Calculated properties

LAK on r2SCAN geometries run on amorphous-phase InGaZnO4, Ga atom (neighbours O at 1.81, 1.84, 1.86 and 1.91 Å; nearest metal Zn at 3.10 Å; 2.97 Å from the defect) at interstitial H (charge 0; as H on metal; nearest metals Zn at 1.6 Å, In at 2.0 Å, Zn at 2.5 Å, Zn at 2.7 Å and Ga at 3.0 Å) (remark: a learned potential made the glass; the structure isn't a minimum in HSE06; this form is never the stable one in HSE06) finished: l = 0 component of the spin population in the atom's PAW augmentation sphere = -0.002 electrons, α minus β p-electron population in the atom's PAW sphere = -0.002 electrons, d spin density integrated over the atom's PAW sphere = 0.000 electrons
LAK on r2SCAN geometries run on magnesium-doped R3m InGaZnO4 with a dopant concentration of 1.4×10²¹ cm⁻³ (11.1% of the zinc sites), crystalline, Ga and Zn in distinct layers, ordered neutral dopants, lattice constants fixed at pristine r2SCAN values, SOC neglected (remark: not checked against measurements) finished: ΔEV on doping (host-core aligned) = -0.064 eV, retained spectral weight at the valence band maximum (VBM) = 92 %, percentage contribution of magnesium to the valence band maximum (VBM) = 0.1 %, ΔE_CBM (doped minus undoped, host cores aligned) = 0.035 eV, spectral weight retained by the conduction band edge = 100 %, fraction of the conduction band edge state on magnesium = 0.4 %
r2SCAN+rVV10//rev-vdW-DF2 run on Al(iPr-amd)I2 adsorbed on Al-terminated θ-CuAl2(001), iPr-amd: N,N'-diisopropylacetamidinate (remark: the same calculation in rev-vdW-DF2 missed its lab check; some starts fell apart, so it may be short-lived) finished: adsorption energy E_ads (negative = bound) = -1.49 eV, ΔEf (vs. Al(s), CH4(g), NH3(g), HI(g), H2(g)) = 2.49 eV
harmonic transition-state theory on r2SCAN+rVV10//rev-vdW-DF2 run on AlH(CH3)2* + RuCl4* → AlH(CH3)2Cl* + RuCl3* step on the (100) surface of RuAl with Al termination (remark: the same calculation in rev-vdW-DF2 missed its lab check on barriers) finished: log10 of the forward rate constant in s⁻¹ at 200 °C, per site at unit coverages = 7.1, log10 of the forward rate constant in s⁻¹ at 300 °C, per site at unit coverages = 8.1, log10 of the forward rate constant in s⁻¹ at 400 °C, per site at unit coverages = 8.8
DLPNO-CCSD(T)/CBS//B3LYP-D4 plus ωB97M-V/SMD solvation run on oxidation by aqueous HOCl of the Si–Si bond in silicon modeled as a SiH(SiH3)2–SiH3 cluster, one-step oxidation, [etchant] = 1 M, 3 extra explicit H2O (remark: this method missed its lab check) finished: free energy of activation ΔG_act (25 °C, max. rise from reactants or any prior minimum) = 112.4 kJ/mol, log₁₀(k_TST/s⁻¹) per bond (25 °C, [etchant] = 1 M) = -6.9
r2SCAN+rVV10 run on coherent epitaxial Ta film on Mo(110), 2 atomic layers finished: work function Φ = 5.18 eV, shortest adlayer–Mo(substrate) interatomic distance, first adlayer = 2.78 Å, QTAIM (Bader) charge per atom of the first layer = 0.25 e, layer-resolved Hirshfeld spin moment per atom of the top layer, absolute value = 0.00 μB, d-band center of the topmost atomic layer (EF = 0) = 1.28 eV
ωB97M-V/SMD//B3LYP-D4 run on first intermediate in the aqueous cleavage of the Si-N bond of Si(NH2)3-NH2 (a cluster model of silicon nitride) by two HF, 3 further explicit waters, etchant at 1 mol/L, its parts already together, associative path; at this point: adduct finished: WBI of the Si–N bond to the leaving group = 0.41, IAO atomic charge at the Si centre = 1.76 e, IAO charge q(N) of the leaving atom = -0.77 e, Si–F Wiberg index for the newly created bond = 0.45
HSE06 on r2SCAN geometries run on amorphous InGaO_x (In/Ga = 1/2), O atom (bonded to 3 Ga; 3.84 Å from the defect) at interstitial H (charge -1; as a hydroxyl; nearest metals In at 2.6 Å, In at 2.8 Å, Ga at 2.9 Å, Ga at 3.0 Å and Ga at 3.4 Å) (remark: such values missed their lab check; a learned potential made the glass; metals trap two of the electrons, and in HSE06 such forms are almost never as stable as charge +1) finished: C_Q(¹⁷O) = 5.69 MHz
harmonic transition-state theory on rev-vdW-DF2 run on reaction Ru(acac)* + H* → Ru* + Hacac* on Ru/Si-terminated CsCl-type RuSi(110), Hacac: acetylacetone (enol), acac: acetylacetonate (remark: this method missed its lab check on barriers; only an estimate, as no saddle converged) finished: log10 of the forward rate constant in s⁻¹ at 200 °C, per site at unit coverages = -3.9, log10 of the forward rate constant in s⁻¹ at 300 °C, per site at unit coverages = -1.0, log10 of the forward rate constant in s⁻¹ at 400 °C, per site at unit coverages = 1.0, common logarithm of the rate constant of the back reaction in s⁻¹ per site, at 300 °C and unit coverages = 9.1
HSE06-D3(BJ)//r2SCAN+rVV10 run on Cu2O(100) with a bridging OH density of 5.6 nm⁻², as a model of the native oxide on Cu, reaction O-H* + MoCl5 → O-MoCl4* + HCl at a full inhibitor layer of ethanol (bound by EtOH + OH* → C2H5O* + H2O; 5.6 per nm²), less one molecule per cell,, 1.43 nm² supercell (remark: not checked against measurements; its electronic state is in doubt; the separated products may be too high) finished: E(separated products) − E(separated reactants) = -1.11 eV
ωB97X-D3(BJ) run on gaseous GaCl(NH2)⁺, singlet, cation of: amidochlorogallium finished: zero-point vibrational energy = 0.707 eV, lowest harmonic vibrational wavenumber = 48 1/cm, highest vibrational frequency in the harmonic approximation = 3691 1/cm
r2SCAN+rVV10//rev-vdW-DF2 run on CH2NC on Co/Si-terminated CoSi(100) (remark: the same calculation in rev-vdW-DF2 missed its lab check; the slab's lower magnetic state isn't used) finished: formation energy referenced to gas-phase CH4, NH3 and H2 = 3.45 eV